Sn5Ge8C (Cm, No. 8), Pb_Sn defect (site 5 of 5), site fraction 1/15
functional: SOGGA
remark: doubtful: it includes the strain energy of another functional's geometry
ΔE_sub: 0.73 eV

Fe6BGe2 (P-62m, No. 189), V_Ge[0] defect, 27 atoms/cell
functional: PBEsol+DMFT
largest long-lived d-shell local moment in the paramagnetic state: 1.811 Bohr magnetons
max. instantaneous d moment: 2.328 Bohr magnetons

Y5Rh2Pt (Fmmm, No. 69), V_Pt[0] defect, 32 atoms/cell
functional: r²SCAN
N(E) within ~0.4 eV of E_F: 0.831 states/eV per atom

ScFe6Ga6 (C2/m, No. 12), Al_Ga defect (site 2 of 3), site fraction 1/12
functional: PBEsol+DMFT
largest long-lived d-shell local moment in the paramagnetic state: 1.511 Bohr magnetons
max. instantaneous d moment: 2.191 Bohr magnetons